[PBE] hexagonal MoP (molybdenum phosphide) [No. 194], (10-10) facet, film 8.3 angstroms in thickness (remark: doubtful: it includes the strain energy of another functional's geometry): specific surface energy = 1.46 J m⁻²
[r2SCAN] Pt2Ga3 [P-3m1], (0001) surface, 21.0 Å film: specific surface energy = 1.21 J m⁻²
[PET-OMat-S (machine-learned potential)] cubic Fe [No. 225], (001) facet, film 10.3 angstroms in thickness: specific surface energy = 2.59 J m⁻² [experiment: Fe (phase not stated): mean surface energy 1.95 J/m² (solid-vapor surface)]
[PBE] SrGe2 [P-3m1], (11-20) surface, 8.4 Å film: specific surface energy = 0.59 J m⁻²
[PBE] hexagonal Pt2Si3 (platinum silicide) [No. 194], (0001) facet, film 12.1 angstroms in thickness: specific surface energy = 1.10 J m⁻²
[LDA] Ni2Au [C2/m], (100) surface, 6.5 Å film (remark: doubtful: it includes the strain energy of another functional's geometry): specific surface energy = 1.76 J m⁻²
[PET-OMat-S (machine-learned potential)] rhombohedral GeSnC2 [No. 160], (11-20) facet, film 5.1 angstroms in thickness: specific surface energy = 0.71 J m⁻²
[PBE] RhSi [P21/c], (010) surface, 9.2 Å film: specific surface energy = 1.70 J m⁻²
[SevenNet-0 (machine-learned potential)] orthorhombic HfCoIrSi2 (hafnium cobalt iridium silicide) [No. 67], (110) facet, film 4.8 angstroms in thickness: specific surface energy = 1.51 J m⁻²
[PET-MAD-S 1.6 (machine-learned potential)] Cu3Au-type Pd3Sn, (111) facet, film 11.7 angstroms in thickness: specific surface energy = 1.28 J m⁻²
[LDA] rhombohedral GaVC2 (gallium vanadium carbide) [No. 160], (11-20) facet, film 4.9 angstroms in thickness (remark: doubtful: it includes the strain energy of another functional's geometry): specific surface energy = 2.27 J m⁻²
[PBE] orthorhombic CSi2 [No. 74], (110) facet, film 3.8 angstroms in thickness (remark: doubtful: it includes the strain energy of another functional's geometry): specific surface energy = 1.16 J m⁻²
[PBEsol] MnP-type NiSi, (100) facet, film 12.8 angstroms in thickness: specific surface energy = 2.44 J m⁻²
[PBE+D3(BJ)] trigonal MgZn3S4 (magnesium zinc sulfide) [No. 156], (11-20) facet, film 9.6 angstroms in thickness (remark: doubtful: it includes the strain energy of another functional's geometry): specific surface energy = 0.65 J m⁻²
[WC] Ga2CO [P3m1], (11-20) surface, 9.9 Å film (remark: doubtful: it includes the strain energy of another functional's geometry): specific surface energy = 1.27 J m⁻²
[MACE-MPA-0 (machine-learned potential)] tetragonal ZrSiSe [No. 129], (001) facet, film 16.7 angstroms in thickness: specific surface energy = 0.23 J m⁻²
[rSCAN] InGaAlAs3 [P3m1], (11-20) surface, 8.2 Å film (remark: doubtful: it includes the strain energy of another functional's geometry): specific surface energy = 0.64 J m⁻²
[PBE] YB2C2 [P4/mbm], (101) surface, 10.2 Å film (remark: doubtful: it includes the strain energy of another functional's geometry): specific surface energy = 1.97 J m⁻²
[r2SCAN] Rh3Al [P63/mmc], (0001) surface, 6.5 Å film: specific surface energy = 2.00 J m⁻²
[PBEsol] fcc Sc, (111) facet, film 5.4 angstroms in thickness (remark: doubtful: it includes the strain energy of another functional's geometry): specific surface energy = 1.20 J m⁻²
[Buckingham (force field)] rutile TiO2, (101) facet, film 12.5 angstroms in thickness: specific surface energy = 1.85 J m⁻² [experiment: TiO2 (rutile, P42/mnm): mean surface energy 2.2 J/m² (calorimetry)]
[PET-MAD-S 1.6 (machine-learned potential)] tetragonal HfTaC2 (hafnium tantalum carbide) [No. 123], (110) facet, film 4.6 angstroms in thickness: specific surface energy = 1.88 J m⁻²
[PBE] tetragonal CuO (copper oxide) [No. 131], (101) facet, film 12.8 angstroms in thickness: specific surface energy = 0.60 J m⁻²
[PBEsol] rhombohedral intermetallic RuCo [No. 166], (11-20) facet, film 7.7 angstroms in thickness (remark: not the ground state): specific surface energy = 2.99 J m⁻²